pristine W(110), surface W atom (bonded to 10 W, and to O, C and W of the adsorbate; 0.2 Å above the adsorbate-free surface's top heavy atom) beside the adsorbed product of the step W(CO)6 → W(CO)5* + CO*, areal coverage of 0.88 per square nanometer by r2SCAN on r2SCAN+rVV10 geometries (remark: the product may have lower forms) -> Bader charge of W (ground state) 0.29 e, Bader charge of W (with the core hole, counting its charge) -0.27 e